According to RPBE, a NiRu(110) slab (space group P4/mmm, tetragonal) (5.4 Å thick) (remark: doubtful) has a density of states within about 0.2 eV of the Fermi level of 1.604 states/eV per atom. At the PBE level, a TaAl(11-20) slab (space group P-6m2, hexagonal) (4.4 Å thick) shows a mean distance to the nearest neighbour of 2.726 Å, a distance between the film's outermost nuclei of 2.858 Å and a shortest distance between two atoms of 2.566 Å. According to rSCAN, HfZrS2TeSe (space group C2, monoclinic) has a calculated band gap of 1.41 eV. According to HSE06, the (100) surface of In5P3As2 (space group I-4m2) (8.4 Å film) has an ionization energy of 5.47 eV. According to HSE06@PBE, the (010) surface of Ga3AlN4 (space group Cm) (4.8 Å film) has an ionization energy of 6.37 eV. At the r2SCAN level, a neutral silicon antisite on the tungsten site (Si(W)) (next to 2 Ge and 8 Si) in ordered WGe0.75Si1.25 (space group Amm2, orthorhombic) (24-site supercell) shows a mean outward shift of the defect site's first shell of neighbours of 0.030 Å and a largest shift of a host atom of 0.205 Å. At the PBE level, YNb6Sn6 (space group P6/mmm, hexagonal) shows a density of states within about 0.4 eV of the Fermi level of 0.437 states/eV per atom. According to LDA, Zr3GeSi2N8 (space group Pm, monoclinic) has a calculated band gap of 1.97 eV.